Relaxed structures from a DFT study of AlH3(NMe3) adsorbed on bare CoSi2(111), ending in a Si-Co-Si trilayer

They can include metastable forms and reference structures, such as a clean host or a free molecule. Learned potentials proposed many of the starting structures, and made any amorphous part.

A slab (AlC3Co27H12NSi54), relaxed in r2SCAN+rVV10 with the first 27 atoms held:
98
Lattice="11.2586 0 0 -5.6293 9.7502 0 0 0 29" pbc="T T F"
Si 0 0 5
Si 3.753 0 5
Si 7.506 0 5
Si -1.876 3.25 5
Si 1.876 3.25 5
Si 5.629 3.25 5
Si -3.753 6.5 5
Si 0 6.5 5
Si 3.753 6.5 5
Co 0 2.167 5.766
Co 3.753 2.167 5.766
Co 7.506 2.167 5.766
Co -1.876 5.417 5.766
Co 1.876 5.417 5.766
Co 5.629 5.417 5.766
Co -3.753 8.667 5.766
Co 0 8.667 5.766
Co 3.753 8.667 5.766
Si 1.876 1.083 6.532
Si 5.629 1.083 6.532
Si 9.382 1.083 6.532
Si 0 4.333 6.532
Si 3.753 4.333 6.532
Si 7.506 4.333 6.532
Si -1.876 7.583 6.532
Si 1.876 7.583 6.532
Si 5.629 7.583 6.532
Si -0.004 2.151 8.04
Si 3.764 2.155 8.04
Si 7.507 2.159 8.027
Si -1.877 5.41 8.04
Si 1.879 5.417 8.049
Si 5.636 5.41 8.041
Si -3.761 8.665 8.034
Si 0.009 8.672 8.035
Si 3.754 8.688 8.033
Co 1.882 1.07 8.844
Co 3.759 4.324 8.839
Co -1.875 7.582 8.839
Co 1.89 7.601 8.843
Co 5.62 7.589 8.827
Co 5.642 1.073 8.857
Co 9.375 1.09 8.865
Co -0.007 4.322 8.857
Co 7.519 4.319 8.852
Si 3.759 0.004 9.639
Si 11.257 0 9.642
Si 1.883 3.238 9.621
Si 5.635 3.241 9.638
Si 0.008 6.505 9.562
Si 3.755 6.495 9.625
Si 7.501 6.498 9.576
Si 7.513 0.001 9.674
Si -1.875 3.247 9.671
Si 1.893 1.057 11.131
Si 5.633 1.075 11.137
Si 9.384 1.087 11.148
Si 3.764 4.313 11.128
Si 7.514 4.341 11.136
Si -1.882 7.603 11.13
Si 1.898 7.608 11.133
Si 5.618 7.584 11.11
Si -0.003 4.305 11.155
Co 0.014 6.494 11.828
Co 1.877 3.229 11.915
Co 5.65 3.236 11.944
Co 3.747 6.492 11.925
Co 7.493 6.512 11.853
Co 5.617 9.743 11.947
Co -1.863 9.744 11.959
Co 9.38 3.241 12.069
Co 1.892 9.745 12.055
Si 1.885 5.396 12.525
Si 5.617 5.42 12.533
Si -1.893 5.484 12.547
Si -0.016 8.633 12.536
Si 0.035 2.127 12.565
Si 3.756 2.175 12.595
Si 7.495 2.181 12.562
Si 3.793 8.622 12.591
Si -3.762 8.668 12.577
H 7.466 0.718 13.469
H -1.775 5.568 14.14
Al -1.492 3.697 14.325
H 6.645 3.491 14.889
H -0.172 3.758 15.211
H 7.152 5.125 15.336
H 7.981 1.587 15.549
C 7.115 4.088 15.669
N 8.493 3.604 15.918
C 8.456 2.18 16.33
H 9.475 1.824 16.487
H 6.527 4.017 16.59
H -2.125 5.451 16.709
C -2.181 4.408 17.019
H -1.178 4.05 17.238
H 7.888 2.076 17.259
H 8.441 4.324 17.905

A slab (AlC3Co27H12NSi54), relaxed in r2SCAN+rVV10 with the first 27 atoms held:
98
Lattice="11.2586 0 0 -5.6293 9.7502 0 0 0 29" pbc="T T F"
Si 0 0 5
Si 3.753 0 5
Si 7.506 0 5
Si -1.876 3.25 5
Si 1.876 3.25 5
Si 5.629 3.25 5
Si -3.753 6.5 5
Si 0 6.5 5
Si 3.753 6.5 5
Co 0 2.167 5.766
Co 3.753 2.167 5.766
Co 7.506 2.167 5.766
Co -1.876 5.417 5.766
Co 1.876 5.417 5.766
Co 5.629 5.417 5.766
Co -3.753 8.667 5.766
Co 0 8.667 5.766
Co 3.753 8.667 5.766
Si 1.876 1.083 6.532
Si 5.629 1.083 6.532
Si 9.382 1.083 6.532
Si 0 4.333 6.532
Si 3.753 4.333 6.532
Si 7.506 4.333 6.532
Si -1.876 7.583 6.532
Si 1.876 7.583 6.532
Si 5.629 7.583 6.532
Si 0.01 2.177 8.048
Si 3.759 2.171 8.034
Si 7.509 2.158 8.036
Si -1.867 5.424 8.039
Si 1.887 5.418 8.03
Si 5.626 5.424 8.036
Si 3.728 8.645 8.041
Si -3.736 8.66 8.046
Si 0.007 8.671 8.03
Co 1.885 1.082 8.835
Co 5.636 1.087 8.835
Co 9.387 1.066 8.824
Co 3.761 4.338 8.843
Co 7.514 4.336 8.838
Co 5.621 7.587 8.827
Co 0.009 4.357 8.874
Co -1.846 7.574 8.879
Co 1.853 7.562 8.873
Si 3.762 0.005 9.629
Si 1.891 3.248 9.623
Si 5.629 3.248 9.627
Si 9.384 3.239 9.551
Si -3.757 6.505 9.582
Si 3.754 6.501 9.646
Si -5.621 9.748 9.623
Si 1.879 9.742 9.627
Si 0.003 6.496 9.707
Si 1.897 1.079 11.124
Si 5.638 1.122 11.107
Si 9.391 1.054 11.11
Si 3.779 4.33 11.127
Si 7.483 4.321 11.128
Si 5.617 7.59 11.113
Si 0.027 4.355 11.171
Si -1.848 7.586 11.178
Si 1.862 7.564 11.167
Co -1.866 3.234 11.812
Co 3.773 0.002 11.925
Co 1.893 3.25 11.912
Co 5.641 3.261 11.946
Co 7.492 6.517 11.856
Co -5.623 9.744 11.927
Co 1.887 9.74 11.92
Co 3.754 6.516 11.951
Co -0.002 6.468 12.216
Si 0.012 2.149 12.51
Si 7.511 2.152 12.532
Si -1.99 5.375 12.547
Si -3.751 8.682 12.546
Si 0.019 8.773 12.543
Si 3.761 2.166 12.593
Si 1.975 5.374 12.609
Si 5.624 5.428 12.568
Si 3.764 8.681 12.59
H 0.004 7.322 13.509
H -2.042 5.136 14.134
Al -0.2 5.422 14.33
H -1.392 8.296 14.909
H 0.213 4.121 15.123
H 0.975 8.04 15.389
H -2.548 7.099 15.514
C -1.623 7.629 15.739
N -0.527 6.648 15.934
C 0.743 7.364 16.213
H 1.551 6.639 16.321
H -1.75 8.222 16.65
H -1.778 5.238 16.879
C -0.865 5.792 17.096
H 0.648 7.941 17.137
H -0.06 5.084 17.275
H -1.018 6.42 17.978

A slab (AlC3Co27H12NSi54), relaxed in r2SCAN+rVV10 with the first 27 atoms held:
98
Lattice="11.2586 0 0 -5.6293 9.7502 0 0 0 29" pbc="T T F"
Si 0 0 5
Si 3.753 0 5
Si 7.506 0 5
Si -1.876 3.25 5
Si 1.876 3.25 5
Si 5.629 3.25 5
Si -3.753 6.5 5
Si 0 6.5 5
Si 3.753 6.5 5
Co 0 2.167 5.766
Co 3.753 2.167 5.766
Co 7.506 2.167 5.766
Co -1.876 5.417 5.766
Co 1.876 5.417 5.766
Co 5.629 5.417 5.766
Co -3.753 8.667 5.766
Co 0 8.667 5.766
Co 3.753 8.667 5.766
Si 1.876 1.083 6.532
Si 5.629 1.083 6.532
Si 9.382 1.083 6.532
Si 0 4.333 6.532
Si 3.753 4.333 6.532
Si 7.506 4.333 6.532
Si -1.876 7.583 6.532
Si 1.876 7.583 6.532
Si 5.629 7.583 6.532
Si 0.016 2.163 8.049
Si 3.762 2.164 8.033
Si 7.501 2.151 8.041
Si -1.869 5.433 8.048
Si 1.89 5.418 8.033
Si 5.627 5.424 8.035
Si 3.738 8.648 8.034
Si -3.741 8.666 8.041
Si 0.008 8.668 8.027
Co 9.386 1.063 8.831
Co 3.766 4.332 8.838
Co 7.508 4.334 8.843
Co 1.866 7.572 8.847
Co 5.624 7.589 8.825
Co 1.895 1.079 8.852
Co 5.629 1.076 8.853
Co 0.008 4.346 8.859
Co -1.856 7.593 8.874
Si 9.384 3.239 9.539
Si 1.892 3.249 9.626
Si 5.627 3.24 9.638
Si -3.755 6.507 9.587
Si 3.755 6.498 9.633
Si -5.619 9.748 9.628
Si 1.877 9.736 9.643
Si 3.762 0.003 9.671
Si 0.004 6.502 9.679
Si 9.383 1.045 11.119
Si 1.91 1.077 11.144
Si 5.642 1.08 11.13
Si 3.778 4.335 11.12
Si 7.477 4.325 11.141
Si 1.896 7.561 11.126
Si 5.619 7.587 11.108
Si 0.017 4.355 11.157
Si -1.85 7.593 11.17
Co 9.385 3.233 11.801
Co 0.004 0 11.931
Co 1.883 3.261 11.919
Co -3.756 6.51 11.863
Co 3.767 6.505 11.937
Co 3.772 0.009 12.044
Co 5.636 3.238 11.958
Co 1.882 9.725 11.951
Co 0.006 6.504 12.078
Si 7.516 2.144 12.53
Si 0.005 2.164 12.51
Si -1.94 5.386 12.546
Si -3.791 8.657 12.535
Si 3.741 2.217 12.59
Si 1.938 5.414 12.572
Si 5.63 5.422 12.582
Si 0.054 8.669 12.583
Si 3.768 8.664 12.605
H -1.159 9.536 13.448
H -1.928 5.168 14.133
Al -0.179 5.882 14.328
H -1.938 8.421 14.877
H 0.439 4.697 15.189
H -2.852 7.025 15.466
H 0.418 8.66 15.45
C -2.058 7.731 15.708
N -0.794 6.991 15.932
C 0.295 7.943 16.263
H 1.228 7.392 16.394
H -2.323 8.291 16.609
H -1.761 5.344 16.826
C -0.993 6.073 17.08
H 0.055 8.475 17.188
H -0.067 5.546 17.292
H -1.309 6.652 17.953

A slab (AlC3Co27H12NSi54), relaxed in r2SCAN+rVV10 with the first 27 atoms held:
98
Lattice="11.2586 0 0 -5.6293 9.7502 0 0 0 29" pbc="T T F"
Si 0 0 5
Si 3.753 0 5
Si 7.506 0 5
Si -1.876 3.25 5
Si 1.876 3.25 5
Si 5.629 3.25 5
Si -3.753 6.5 5
Si 0 6.5 5
Si 3.753 6.5 5
Co 0 2.167 5.766
Co 3.753 2.167 5.766
Co 7.506 2.167 5.766
Co -1.876 5.417 5.766
Co 1.876 5.417 5.766
Co 5.629 5.417 5.766
Co -3.753 8.667 5.766
Co 0 8.667 5.766
Co 3.753 8.667 5.766
Si 1.876 1.083 6.532
Si 5.629 1.083 6.532
Si 9.382 1.083 6.532
Si 0 4.333 6.532
Si 3.753 4.333 6.532
Si 7.506 4.333 6.532
Si -1.876 7.583 6.532
Si 1.876 7.583 6.532
Si 5.629 7.583 6.532
Si -0.014 2.154 8.045
Si 3.773 2.154 8.046
Si 7.509 2.175 8.043
Si -1.894 5.427 8.035
Si 1.879 5.435 8.046
Si 5.649 5.426 8.036
Si -3.751 8.643 8.036
Si -0.007 8.658 8.043
Si 3.765 8.658 8.043
Co 1.88 1.06 8.83
Co -0.016 4.343 8.828
Co 3.774 4.341 8.83
Co 7.509 4.344 8.842
Co -1.883 7.574 8.844
Co 5.645 7.573 8.844
Co 5.642 1.075 8.857
Co 9.378 1.075 8.856
Co 1.881 7.59 8.856
Si 1.878 3.249 9.442
Si 5.643 3.248 9.601
Si 9.376 3.248 9.601
Si 0 6.505 9.607
Si 3.762 6.505 9.607
Si -1.868 9.738 9.605
Si 5.629 9.737 9.604
Si -3.748 6.497 9.664
Si 1.881 9.746 9.657
Si 1.883 1.044 11.14
Si 5.663 1.061 11.149
Si 9.363 1.062 11.147
Si -0.019 4.343 11.138
Si 3.786 4.344 11.14
Si 7.513 4.339 11.13
Si -1.876 7.572 11.132
Si 1.883 7.608 11.146
Si 5.643 7.572 11.132
Co 1.882 3.243 11.705
Co -1.872 3.246 11.888
Co 5.636 3.246 11.889
Co 0.008 6.494 11.899
Co 3.757 6.495 11.898
Co -5.625 9.744 11.894
Co -1.87 9.744 11.896
Co -3.747 6.495 11.982
Co 1.882 9.745 11.992
Si -0.003 2.158 12.513
Si 3.765 2.159 12.514
Si 1.882 5.419 12.524
Si 7.51 2.184 12.56
Si -1.869 5.411 12.574
Si 5.63 5.411 12.573
Si -3.749 8.667 12.575
Si -0.013 8.651 12.566
Si 3.775 8.652 12.565
Al 1.881 3.241 13.957
H 0.257 2.327 14.112
H 3.504 2.331 14.116
H 1.885 5.077 14.137
H 0.986 1.259 16.017
H 2.761 1.259 16.023
N 1.874 3.176 15.964
H -0.227 3.359 16.088
H 3.974 3.358 16.104
H 0.659 4.896 16.134
H 3.087 4.895 16.144
C 1.872 1.758 16.409
C 0.659 3.861 16.475
C 3.085 3.86 16.484
H 1.868 1.72 17.502
H 0.656 3.83 17.568
H 3.08 3.828 17.577

A slab (AlC3Co27H12NSi54), relaxed in r2SCAN+rVV10 with the first 27 atoms held:
98
Lattice="11.2586 0 0 -5.6293 9.7502 0 0 0 29" pbc="T T F"
Si 0 0 5
Si 3.753 0 5
Si 7.506 0 5
Si -1.876 3.25 5
Si 1.876 3.25 5
Si 5.629 3.25 5
Si -3.753 6.5 5
Si 0 6.5 5
Si 3.753 6.5 5
Co 0 2.167 5.766
Co 3.753 2.167 5.766
Co 7.506 2.167 5.766
Co -1.876 5.417 5.766
Co 1.876 5.417 5.766
Co 5.629 5.417 5.766
Co -3.753 8.667 5.766
Co 0 8.667 5.766
Co 3.753 8.667 5.766
Si 1.876 1.083 6.532
Si 5.629 1.083 6.532
Si 9.382 1.083 6.532
Si 0 4.333 6.532
Si 3.753 4.333 6.532
Si 7.506 4.333 6.532
Si -1.876 7.583 6.532
Si 1.876 7.583 6.532
Si 5.629 7.583 6.532
Si 0.017 2.165 8.049
Si 3.761 2.169 8.028
Si 7.492 2.169 8.042
Si -1.868 5.426 8.048
Si 1.885 5.422 8.032
Si 5.608 5.408 8.033
Si -3.745 8.668 8.042
Si 0.006 8.669 8.033
Si 3.755 8.655 8.036
Co 9.386 1.08 8.842
Co 3.742 4.324 8.846
Co 7.493 4.343 8.827
Co 1.882 7.587 8.841
Co 5.63 7.568 8.828
Co 1.896 1.086 8.871
Co 5.627 1.08 8.852
Co 0.019 4.329 8.857
Co -1.867 7.593 8.852
Si 5.624 3.25 9.642
Si 9.377 3.255 9.555
Si -3.748 6.506 9.629
Si 0.009 6.504 9.635
Si 3.753 6.493 9.636
Si 1.87 9.745 9.64
Si 5.635 9.738 9.572
Si 1.883 3.243 9.673
Si -1.864 9.747 9.67
Si 5.644 1.085 11.13
Si 9.358 1.06 11.143
Si 3.752 4.347 11.124
Si 7.484 4.346 11.114
Si -1.859 7.608 11.145
Si 1.889 7.585 11.124
Si 5.625 7.561 11.114
Si 1.902 1.087 11.165
Si 0.034 4.325 11.156
Co 9.37 3.258 11.823
Co -5.625 9.742 11.842
Co 5.623 3.261 11.948
Co -3.753 6.507 11.931
Co 0.013 6.488 11.934
Co 3.76 6.493 11.943
Co 3.774 0.006 12.039
Co 7.499 0.002 11.958
Co 1.898 3.232 12.064
Si 7.502 2.182 12.546
Si -1.888 5.418 12.505
Si -3.779 8.647 12.539
Si -0.071 2.154 12.551
Si 3.809 2.199 12.592
Si 1.895 5.437 12.569
Si 5.638 5.425 12.604
Si 0.036 8.624 12.599
Si 3.754 8.655 12.57
H 3.853 0.707 13.457
H -0.105 2.086 14.153
Al 1.659 2.76 14.334
H 0.197 5.528 14.813
H 2.254 1.592 15.237
H -0.905 4.244 15.338
H 2.531 5.45 15.425
C -0.042 4.845 15.627
N 1.111 3.952 15.891
C 2.3 4.767 16.244
H 3.152 4.106 16.415
H -0.277 5.418 16.529
H -0.082 2.449 16.768
C 0.768 3.076 17.038
H 2.099 5.341 17.153
H 1.614 2.437 17.276
H 0.506 3.697 17.899

A slab (AlC3Co27H12NSi54), relaxed in r2SCAN+rVV10 with the first 27 atoms held:
98
Lattice="11.2586 0 0 -5.6293 9.7502 0 0 0 29" pbc="T T F"
Si 0 0 5
Si 3.753 0 5
Si 7.506 0 5
Si -1.876 3.25 5
Si 1.876 3.25 5
Si 5.629 3.25 5
Si -3.753 6.5 5
Si 0 6.5 5
Si 3.753 6.5 5
Co 0 2.167 5.766
Co 3.753 2.167 5.766
Co 7.506 2.167 5.766
Co -1.876 5.417 5.766
Co 1.876 5.417 5.766
Co 5.629 5.417 5.766
Co -3.753 8.667 5.766
Co 0 8.667 5.766
Co 3.753 8.667 5.766
Si 1.876 1.083 6.532
Si 5.629 1.083 6.532
Si 9.382 1.083 6.532
Si 0 4.333 6.532
Si 3.753 4.333 6.532
Si 7.506 4.333 6.532
Si -1.876 7.583 6.532
Si 1.876 7.583 6.532
Si 5.629 7.583 6.532
Si 0.004 2.164 8.041
Si 3.757 2.162 8.045
Si 7.513 2.164 8.042
Si -1.869 5.415 8.04
Si 1.879 5.416 8.042
Si 5.636 5.416 8.043
Si -3.747 8.662 8.041
Si 0.006 8.66 8.041
Si 3.758 8.664 8.041
Co 1.879 1.079 8.842
Co 5.636 1.077 8.842
Co 9.387 1.08 8.846
Co 0.004 4.331 8.843
Co 3.757 4.333 8.842
Co 7.515 4.333 8.842
Co -1.871 7.58 8.843
Co 1.882 7.581 8.845
Co 5.635 7.582 8.845
Si -1.87 3.247 9.637
Si 1.879 3.247 9.629
Si 5.635 3.248 9.616
Si -3.747 6.5 9.636
Si 0.005 6.498 9.638
Si 3.758 6.5 9.637
Si -5.626 9.747 9.637
Si -1.873 9.746 9.631
Si 1.883 9.746 9.639
Si 1.883 1.075 11.136
Si 5.643 1.073 11.137
Si 9.393 1.077 11.14
Si 0.01 4.33 11.139
Si 3.761 4.332 11.139
Si 7.521 4.33 11.137
Si -1.864 7.577 11.138
Si 1.887 7.578 11.14
Si 5.64 7.58 11.139
Co -1.865 3.246 11.933
Co 1.884 3.246 11.923
Co 5.64 3.245 11.904
Co -3.741 6.497 11.932
Co 0.01 6.496 11.933
Co 3.761 6.495 11.934
Co -5.621 9.745 11.935
Co -1.867 9.743 11.926
Co 1.885 9.745 11.937
Si 0.008 2.163 12.591
Si 3.756 2.16 12.552
Si 7.513 2.166 12.579
Si -1.869 5.415 12.594
Si 1.882 5.413 12.592
Si 5.639 5.415 12.574
Si -3.747 8.665 12.592
Si 0.005 8.664 12.595
Si 3.76 8.664 12.595
H 4.241 4.095 14.972
H 5.48 1.947 15.177
H 2.843 3.321 15.77
C 3.766 3.876 15.936
H 4.031 1.248 15.958
C 4.964 1.784 16.132
H 6.425 4.015 16.059
H 3.534 4.81 16.447
H 5.597 1.191 16.791
N 4.668 3.074 16.782
C 5.923 3.815 17.013
H 5.695 4.755 17.513
H 6.574 3.221 17.652
H 2.453 1.914 18.026
Al 3.731 2.718 18.568
H 3.491 4.226 19.046
H 4.871 1.87 19.305

A slab (AlC3Co27H12NSi54), relaxed in rev-vdW-DF2 with the first 27 atoms held:
98
Lattice="11.3464 0 0 -5.6732 9.8263 0 0 0 29.2262" pbc="T T F"
Si 0 0 5.039
Si 3.782 0 5.039
Si 7.564 0 5.039
Si -1.891 3.275 5.039
Si 1.891 3.275 5.039
Si 5.673 3.275 5.039
Si -3.782 6.551 5.039
Si 0 6.551 5.039
Si 3.782 6.551 5.039
Co 0 2.184 5.811
Co 3.782 2.184 5.811
Co 7.565 2.184 5.811
Co -1.891 5.459 5.811
Co 1.891 5.459 5.811
Co 5.673 5.459 5.811
Co -3.782 8.735 5.811
Co 0 8.735 5.811
Co 3.782 8.735 5.811
Si 1.891 1.091 6.583
Si 5.673 1.091 6.583
Si 9.455 1.091 6.583
Si 0 4.367 6.583
Si 3.782 4.367 6.583
Si 7.564 4.367 6.583
Si -1.891 7.642 6.583
Si 1.891 7.642 6.583
Si 5.673 7.642 6.583
Si -0.016 2.171 8.111
Si 3.804 2.17 8.112
Si 7.567 2.195 8.105
Si -1.909 5.469 8.097
Si 1.893 5.479 8.111
Si 5.694 5.468 8.098
Si -3.78 8.709 8.098
Si -0.009 8.724 8.104
Si 3.796 8.724 8.104
Co 1.895 1.065 8.903
Co 5.688 1.082 8.925
Co 9.449 1.081 8.924
Co -0.018 4.377 8.901
Co 3.805 4.376 8.903
Co 7.567 4.38 8.913
Co -1.9 7.632 8.915
Co 5.69 7.63 8.915
Co 1.895 7.652 8.924
Si 1.894 3.274 9.517
Si 5.689 3.272 9.683
Si 9.447 3.272 9.684
Si -0.001 6.558 9.691
Si 3.792 6.558 9.691
Si -1.881 9.812 9.688
Si 1.895 9.822 9.74
Si 5.671 9.811 9.687
Si -3.777 6.548 9.754
Si 1.897 1.05 11.235
Si 5.714 1.065 11.234
Si 9.429 1.065 11.232
Si -0.02 4.377 11.233
Si 3.816 4.377 11.235
Si 7.571 4.371 11.221
Si -1.889 7.631 11.224
Si 5.685 7.63 11.224
Si 1.898 7.674 11.231
Co 1.896 3.268 11.798
Co 5.682 3.268 11.987
Co 9.457 3.268 11.987
Co 0.009 6.547 11.999
Co 3.783 6.547 12
Co -1.882 9.82 11.995
Co 5.673 9.818 11.992
Co -3.776 6.545 12.09
Co 1.896 9.82 12.096
Si -0.011 2.17 12.627
Si 3.801 2.172 12.629
Si 1.895 5.469 12.641
Si 7.568 2.197 12.7
Si -1.881 5.45 12.709
Si 5.67 5.451 12.707
Si -3.779 8.737 12.708
Si -0.012 8.72 12.707
Si 3.8 8.72 12.705
Al 1.894 3.264 14.085
H 0.279 2.353 14.242
H 3.514 2.366 14.246
H 1.893 5.087 14.275
N 1.888 3.188 16.13
H 1.005 1.258 16.164
H 2.793 1.269 16.17
H -0.224 3.357 16.246
H 3.997 3.383 16.259
H 0.659 4.91 16.298
H 3.093 4.924 16.308
C 1.894 1.764 16.563
C 0.665 3.866 16.64
C 3.099 3.88 16.648
H 1.89 1.712 17.664
H 0.655 3.834 17.742
H 3.102 3.847 17.75

A slab (AlC3Co27H12NSi54), relaxed in vdW-DF2 with the first 27 atoms held:
98
Lattice="11.6053 0 0 -5.8027 10.0505 0 0 0 29.8932" pbc="T T F"
Si 0 0 5.154
Si 3.869 0 5.154
Si 7.737 0 5.154
Si -1.934 3.35 5.154
Si 1.934 3.35 5.154
Si 5.802 3.35 5.154
Si -3.869 6.7 5.154
Si 0 6.7 5.154
Si 3.869 6.7 5.154
Co 0 2.234 5.944
Co 3.869 2.234 5.944
Co 7.737 2.234 5.944
Co -1.934 5.584 5.944
Co 1.934 5.584 5.944
Co 5.802 5.584 5.944
Co -3.869 8.934 5.944
Co 0 8.934 5.944
Co 3.869 8.934 5.944
Si 1.934 1.116 6.733
Si 5.802 1.116 6.733
Si 9.671 1.116 6.733
Si 0 4.466 6.733
Si 3.869 4.466 6.733
Si 7.737 4.466 6.733
Si -1.934 7.817 6.733
Si 1.934 7.817 6.733
Si 5.802 7.817 6.733
Si 0.009 2.243 8.294
Si 3.876 2.24 8.295
Si 7.74 2.257 8.282
Si -1.897 5.575 8.28
Si 1.937 5.604 8.272
Si 5.773 5.577 8.276
Si -3.86 8.931 8.296
Si 0.006 8.924 8.28
Si 3.872 8.923 8.281
Co 5.821 1.119 9.12
Co 9.664 1.119 9.115
Co 3.841 4.466 9.131
Co 7.737 4.503 9.082
Co -1.918 7.792 9.11
Co 1.938 7.828 9.133
Co 5.803 7.793 9.109
Co 1.945 1.128 9.167
Co 0.04 4.465 9.161
Si 5.811 3.364 9.847
Si 9.664 3.36 9.82
Si 5.789 10.036 9.837
Si -3.859 6.711 9.941
Si -1.909 10.034 9.863
Si 1.949 3.343 10.025
Si 0.017 6.705 9.972
Si 3.865 6.704 9.956
Si 1.949 10.045 9.951
Si 7.737 4.507 11.445
Si 5.865 1.099 11.492
Si 9.687 1.13 11.506
Si 3.863 4.493 11.496
Si -1.909 7.794 11.472
Si 1.951 7.847 11.493
Si 5.807 7.796 11.473
Si 1.965 1.162 11.578
Si 0.084 4.474 11.553
Co -1.929 3.409 12.125
Co 5.813 3.371 12.171
Co -5.776 10.044 12.155
Co -1.902 10.033 12.196
Co 7.774 0.02 12.341
Co -3.858 6.701 12.317
Co 0.022 6.711 12.349
Co 3.868 6.704 12.326
Co 1.999 3.366 12.505
Si 7.756 2.275 12.921
Si -3.851 8.926 12.913
Si -0.037 2.244 12.952
Si 3.968 2.168 12.961
Si -1.928 5.613 12.984
Si 1.926 5.639 13.046
Si 5.816 5.596 12.979
Si 0.023 8.944 13.013
Si 3.902 8.937 13.001
H -0.439 2.118 14.395
H 4.122 2.153 14.543
Al 2.69 3.477 14.797
H 0.88 0.843 15.435
H 2.573 0.408 15.74
H 3.519 4.498 15.68
C 1.691 0.894 16.154
H -0.005 2.99 16.28
N 2.019 2.337 16.456
C 0.801 3.034 17.011
H 1.391 0.384 17.076
H 3.993 1.867 17.105
H 1.051 4.074 17.221
C 3.107 2.359 17.502
H 3.351 3.389 17.749
H 0.481 2.545 17.935
H 2.763 1.829 18.395

A slab (AlC3Co27H12NSi54), relaxed in rev-vdW-DF2 with the first 27 atoms held:
98
Lattice="11.3464 0 0 -5.6732 9.8263 0 0 0 29.2262" pbc="T T F"
Si 0 0 5.039
Si 3.782 0 5.039
Si 7.564 0 5.039
Si -1.891 3.275 5.039
Si 1.891 3.275 5.039
Si 5.673 3.275 5.039
Si -3.782 6.551 5.039
Si 0 6.551 5.039
Si 3.782 6.551 5.039
Co 0 2.184 5.811
Co 3.782 2.184 5.811
Co 7.565 2.184 5.811
Co -1.891 5.459 5.811
Co 1.891 5.459 5.811
Co 5.673 5.459 5.811
Co -3.782 8.735 5.811
Co 0 8.735 5.811
Co 3.782 8.735 5.811
Si 1.891 1.091 6.583
Si 5.673 1.091 6.583
Si 9.455 1.091 6.583
Si 0 4.367 6.583
Si 3.782 4.367 6.583
Si 7.564 4.367 6.583
Si -1.891 7.642 6.583
Si 1.891 7.642 6.583
Si 5.673 7.642 6.583
Si 0.017 2.18 8.114
Si 3.79 2.187 8.09
Si 7.549 2.189 8.104
Si -1.882 5.469 8.111
Si 1.899 5.466 8.094
Si 5.649 5.451 8.093
Si -3.774 8.736 8.104
Si 0.005 8.738 8.096
Si 3.785 8.722 8.097
Co 1.913 1.095 8.943
Co 5.671 1.09 8.925
Co 9.457 1.087 8.912
Co 0.02 4.362 8.931
Co 3.77 4.358 8.919
Co 7.549 4.382 8.897
Co 1.897 7.647 8.913
Co 5.675 7.625 8.899
Co -1.881 7.653 8.926
Si 9.448 3.281 9.633
Si 5.668 3.277 9.725
Si 3.783 6.546 9.721
Si -3.776 6.558 9.718
Si 0.009 6.556 9.72
Si 1.884 9.82 9.723
Si 5.679 9.813 9.654
Si 1.898 3.267 9.759
Si -1.876 9.823 9.756
Si 5.687 1.092 11.223
Si 9.427 1.066 11.228
Si 0.037 4.355 11.25
Si 3.779 4.382 11.217
Si 7.542 4.384 11.203
Si 1.905 7.646 11.216
Si 5.669 7.625 11.204
Si -1.873 7.668 11.239
Si 1.922 1.093 11.258
Co 9.44 3.285 11.915
Co -5.668 9.825 11.941
Co 5.667 3.288 12.048
Co 0.013 6.536 12.036
Co 3.791 6.546 12.046
Co -3.782 6.56 12.038
Co 3.806 0.003 12.145
Co 7.555 0.002 12.062
Co 1.912 3.25 12.174
Si -1.903 5.46 12.638
Si -0.083 2.173 12.667
Si 3.843 2.221 12.718
Si 7.562 2.2 12.671
Si 1.91 5.479 12.686
Si 5.684 5.469 12.733
Si -3.813 8.717 12.673
Si 0.038 8.686 12.733
Si 3.785 8.727 12.702
H 3.882 0.718 13.575
H -0.122 2.136 14.284
Al 1.679 2.749 14.454
H 0.296 5.575 14.928
H 2.219 1.542 15.355
H -0.828 4.323 15.521
H 2.662 5.445 15.477
C 0.064 4.913 15.773
N 1.206 3.996 16.03
C 2.43 4.79 16.329
H 3.275 4.108 16.503
H -0.135 5.521 16.671
H -0.012 2.541 16.974
C 0.875 3.146 17.204
H 2.267 5.404 17.231
H 1.713 2.476 17.424
H 0.665 3.79 18.074
